gaseous CF2ClCF2Cl, name: 1,2-dichlorotetrafluoroethane
functional: ωB97M-V//ωB97X-D3(BJ)
first vertical ionization energy: 12.36 eV

amorphous InGaZnO4 of low density (5.53 g/cm³), In atom (neighbours O at 2.06, 2.07, 2.10, 2.16 and 2.21 Å; nearest metal Ga at 2.99 Å; 2.66 Å from the defect) at an O vacancy (charge +1; the missing O was bonded to 2 In, 1 Ga and 1 Zn; nearest metals Zn at 1.7 Å, Ga at 1.9 Å, In at 2.3 Å, In at 2.7 Å and Zn at 3.8 Å)
functional: r2SCAN
remark: not checked against measurements; a learned potential made the glass; this method's Ga and In couplings were 30 to 70% too small in two measured radicals; the isotropic part lacks core polarization; this form is never the stable one in HSE06
¹¹⁵In hyperfine tensor average (Axx + Ayy + Azz)/3: -55.8 MHz
smallest-magnitude eigenvalue of the In-115 hyperfine matrix: -48.5 MHz
¹¹⁵In hyperfine interaction along the principal axis of second-strongest coupling: -59.0 MHz
principal hyperfine parameter Aii of ¹¹⁵In (largest in magnitude): -59.9 MHz

bixbyite In2O3 (Ia-3), Fe on In's site, charge +2, spin 3/2, on the In site with 6 O at a mean 2.18 Å, about S6 symmetry, nucleus: In with 6 O at 2.17 to 2.23 Å, 5.07 Å from the atom with the most spin, mean of 6 alike
functional: r2SCAN on HSE06 geometries
remark: the isotropic part lacks core polarization
Fermi contact hyperfine parameter a of ¹¹⁵In: -0.65 MHz
¹¹⁵In dipolar hyperfine coupling T (A∥ = A_iso + 2T): 0.12 MHz

face-centered cubic iridium, Re_Ir–V_Ir complex, in the lowest-lying minimum on its diffusion path
functional: RPBE
remark: a rival form or path lies close; the same calculation in PBEsol missed its lab check
relaxation volume: -5.3 Å3

gaseous SeO, name: selenium monoxide
functional: ωB97M-V without VV10//ωB97X-D3(BJ)
remark: not checked against measurements
average static electronic dipole polarizability: 4.38 Å3

OH-terminated amorphous Al2O3 (7.2 OH nm⁻²), C atom (bonded to 2 H, O and C) of intact adsorbed SiMe3(OEt), adsorbate coverage of 0.90 per nm²
functional: r2SCAN+rVV10
remark: one small patch, and a learned potential made the glass; the surface is metastable, as it has a lower form
C–H bond length: 1.09 angstrom
C–O bond length: 1.46 angstrom
length of the C–C bond: 1.51 angstrom
vertical position with respect to the top non-H surface atom prior to adsorption: 0.4 angstrom

bare Ru(0001) surface, reaction Hf(OtBu)4 → Hf(OtBu)3* + OtBu* (Hf(OtBu)4 = tetrakis(tert-butoxo)hafnium) at a full inhibitor layer of (dimethylamino)trimethylsilane (bound by SiMe3(NMe2) → SiC5H14N* + ½ H2; 1.9 per nm²), in-plane cell area 1.57 nm²
functional: optB88-vdW//r2SCAN+rVV10
remark: not checked against measurements; from a constrained structure, not a true saddle; the inhibitors move aside, over an unknown barrier
ΔETS (vs. separated reactants): 2.14 eV
activation barrier relative to the adsorbed state: 2.93 eV
shift of the transition-state energy by the inhibitor, inhibited less uninhibited surface, each at its best site: 4.06 eV

the gas-phase dissociative electron attachment e⁻ + TeMe(vinyl) → TeMe⁻ + C2H3
functional: ωB97M-V//ωB97X-D3(BJ)
remark: not checked against measurements
0 K thermochemical threshold energy: 0.97 eV

freestanding (001)-oriented ZrO2 thin film 12 cation layers thick, cut from the ferroelectric orthorhombic Pca2_1 phase, polar c axis, bare surfaces, positive and negative faces defined by the polarization before relaxation
functional: r2SCAN+rVV10
remark: not checked against measurements; the film left that phase as it relaxed, and what it became depends on the search
ECoN in cation layer 1 (numbered from the positive face of the polarization): 5.3
ECoN in cation layer 2 (numbered from the positive face of the polarization): 6.7
ECoN in cation layer 3 (numbered from the positive face of the polarization): 6.8
ECoN in cation layer 4 (numbered from the positive face of the polarization): 6.8
ECoN in cation layer 5 (numbered from the positive face of the polarization): 6.7
ECoN in cation layer 6 (numbered from the positive face of the polarization): 6.7

gaseous InH(NEt2), name: (diethylamido)hydridoindium
functional: binary-encounter-Bethe (BEB) theory on Hartree-Fock orbitals with an ωB97M-V threshold
remark: not checked against measurements
electron-impact total ionization cross section (TICS) at 8 eV: 0.112 Å²
electron-impact total ionization cross section (TICS) at 10 eV: 0.648 Å²
electron-impact total ionization cross section (TICS) at 12 eV: 1.36 Å²
electron-impact total ionization cross section (TICS) at 15 eV: 2.98 Å²
electron-impact total ionization cross section (TICS) at 20 eV: 6.67 Å²
electron-impact total ionization cross section (TICS) at 30 eV: 12.0 Å²

HfO2 (polar orthorhombic, No. 29) doped with Sc on 12.5% of cation sites and F on 6.25% of anion sites, 0 GPa, Hf28Sc4O60F4 quasirandom supercell, single configuration
functional: HSE06
remark: not checked against measurements
Hill-averaged bulk modulus: 207 GPa
arithmetic mean of the Voigt and Reuss shear moduli: 111 GPa

iPrOH adsorbed on hydroxylated monoclinic HfO2(-111), with 2.3 terminal OH and 2.3 bridging OH per nm², molecular adsorption, coverage 0.76 nm⁻²
functional: r2SCAN+rVV10
surface deformation energy: 0.29 eV
adsorbate deformation energy: 0.11 eV
adsorbate-slab interaction energy, excluding deformation energies: -1.93 eV
ΔEc,nl on adsorption (nonlocal dispersion term): -0.34 eV

the gas-phase reaction GaH2Et → GaH3 + C2H4
functional: transition-state theory on ωB97M-V//PBE0-D3(BJ)
remark: not checked against measurements
base-10 logarithm of the high-pressure limiting rate constant (in s⁻¹) at 200 °C: -3.1
base-10 logarithm of the high-pressure limiting rate constant (in s⁻¹) at 300 °C: -0.4
base-10 logarithm of the high-pressure limiting rate constant (in s⁻¹) at 400 °C: 1.5

reaction RuOCl2(g) + e⁻ → RuOCl⁺(g) + Cl(g) + 2e⁻
functional: CCSD(T)//ωB97X-D3(BJ)
remark: not checked against measurements; some of this molecule's thresholds have a large triples correction; a ground state's spin is unsure; spin-contaminated
0 K thermochemical threshold energy: 12.54 eV

amorphous In-Ga-Zn oxide (In:Ga:Zn = 2:1:1), In atom (bonded to 5 O at 2.07 to 2.29 Å), defect-free, quenched sample 5
functional: HSE06 on r2SCAN geometries
remark: such values missed their lab check, which had only other elements; a learned potential made the glass
¹¹⁵In nuclear quadrupole coupling constant (C_Q): -228 MHz

amorphous Al2O3/amorphous In3GaZn2O8 heterostructure, added F atom (bonded to 1 In at 2.11 Å; 2.6 Å into the amorphous In3GaZn2O8 from the interface) at an O vacancy with added F (charge +1; 2.6 Å into the amorphous In3GaZn2O8 from the interface) in a stack
functional: HSE06
remark: one small model of the interface
fluorine partial atomic charge (IAO scheme, ground state): -0.54 e